## Ho5Co4Si14 (P2_1/c)
r2SCAN results
ΔHf: -0.64 eV atom⁻¹